Computed values

1. BaLaBi2S6 in P21/c: r2SCAN+rVV10 smallest sulfur–sulfur separation d_min 2.12 Å, shortest Bi–S bond length 2.58 Å, shortest La–S bond length 2.91 Å, shortest Ba–S bond length 3.14 Å
2. monoclinic Cu2MnSnSeS3 in Cm: DFT (r2SCAN) shortest Cu–S bond length 2.29 Å, shortest Mn–S bond length 2.42 Å, shortest Cu–Se bond length 2.45 Å, shortest Sn–S bond length 2.45 Å
3. Zr2Pt2Al in P4/mbm: DFT (r2SCAN) shortest Zr–Pt bond length 2.68 Å, shortest Pt–Al bond length 2.87 Å
4. monoclinic Sc4Pd2In5 in P2/m: DFT (r2SCAN) shortest Sc–Pd bond length 2.72 Å, shortest Pd–In bond length 2.83 Å, smallest indium–indium separation d_min 3.00 Å
5. hexagonal CeI2F in P6_3/mmc: r2SCAN+rVV10 shortest Ce–F bond length 2.45 Å, shortest Ce–I bond length 3.30 Å
6. CsCd2InBr8 in P-1: r2SCAN+rVV10 shortest In–Br bond length 2.63 Å, shortest Cd–Br bond length 2.67 Å, shortest Cs–Br bond length 3.60 Å
7. orthorhombic Y2IrSi3 in Fmmm: DFT (r2SCAN) shortest Ir–Si bond length 2.33 Å, shortest Y–Ir bond length 3.08 Å, shortest Y–Si bond length 3.10 Å
8. triclinic CsSb2Br7 in P-1: r2SCAN+rVV10 shortest Sb–Br bond length 2.56 Å, shortest Cs–Br bond length 3.68 Å
9. Ba2GaSbN in P21/m: r2SCAN+rVV10 shortest Ga–N bond length 1.87 Å, shortest Ba–N bond length 2.63 Å, shortest Ga–Sb bond length 2.68 Å
10. orthorhombic Sc2HfNi4Ge4 in Immm: DFT (r2SCAN) shortest Ni–Ge bond length 2.38 Å, shortest Hf–Ge bond length 2.76 Å, shortest Sc–Ge bond length 2.78 Å
11. triclinic C20H20Cl2MnN4O2 in P-1: r2SCAN+rVV10 shortest H–O bond length 0.98 Å, shortest H–C bond length 1.08 Å, shortest N–C bond length 1.33 Å, smallest carbon–carbon separation d_min 1.38 Å, shortest Mn–O bond length 2.21 Å, shortest H–Cl bond length 2.27 Å
12. trigonal Cs3KCd2Cl8 in P-3m1: r2SCAN+rVV10 shortest Cd–Cl bond length 2.39 Å, shortest K–Cl bond length 2.93 Å, shortest Cs–Cl bond length 3.27 Å